{"formula": "Ti7WCu8", "sg": "Amm2", "xc": "DFT-PBEsol", "electronic DOS in a window of about ±0.4 eV centered on the Fermi energy [states/eV per atom]": 0.643}
{"formula": "TiAu4", "sg": "C2/m", "case": "point defect Ni_Au, 1 in every 24 substituted", "xc": "r2SCAN+rVV10", "electronic DOS in a window of about ±0.4 eV centered on the Fermi energy [states/eV per atom]": 0.512}
{"formula": "Mo3VS3Se5", "sg": "P3m1", "xc": "rVV10", "electronic DOS in a window of about ±0.4 eV centered on the Fermi energy [states/eV per atom]": 0.246, "degree of spin polarisation around EF [%]": -23.48, "largest atomic spin magnetic moment [μB]": 0.741}
{"formula": "WMoPtAl9", "sg": "P312", "case": "neutral point defect W_Al (site 2 of 4), calculated in a cell of 36 atoms", "xc": "DFT (r2SCAN)", "electronic DOS in a window of about ±0.4 eV centered on the Fermi energy [states/eV per atom]": 0.464}
{"formula": "Ba4BiP", "sg": "P4/mmm", "case": "neutral point defect Bi_Ba, calculated in a cell of 24 atoms", "xc": "DFT-PBEsol", "electronic DOS in a window of about ±0.4 eV centered on the Fermi energy [states/eV per atom]": 0.628}
{"formula": "LaZn3Si", "sg": "Fmm2", "xc": "DFT (r2SCAN)", "electronic DOS in a window of about ±0.4 eV centered on the Fermi energy [states/eV per atom]": 0.265, "shear modulus (VRH average) [GPa]": 59.12, "E_VRH [GPa]": 143.9, "VRH Poisson's ratio": 0.217, "polycrystalline longitudinal sound velocity [km s⁻¹]": 5.045, "vt (polycrystal) [km s⁻¹]": 3.031}
{"formula": "Ba3Hf2VO9", "sg": "P-3m1", "case": "neutral Hf vacancy, 30-atom cell", "xc": "hybrid DFT (HSE06)", "remark": "doubtful", "electronic DOS in a window of about ±0.4 eV centered on the Fermi energy [states/eV per atom]": 0.067}
{"formula": "MnZn2N3", "sg": "Cmc21", "xc": "WC", "remark": "not the ground state", "electronic DOS in a window of about ±0.4 eV centered on the Fermi energy [states/eV per atom]": 0.311, "degree of spin polarisation around EF [%]": -14.64, "largest atomic spin magnetic moment [μB]": 1.631}